Computed values

[GGA-PBEsol] MnFeIrAl in R3m, Fe-site Zn (Zn_Fe), 1 in 8 (remark: doubtful): density of electronic states g(E) within roughly 0.4 eV on either side of the Fermi level = 0.663 states/eV per atom, near-E_F spin polarization = 1.27 %, M_tot per cell = 0.700 μB, maximum atom-resolved spin moment = 2.889 μB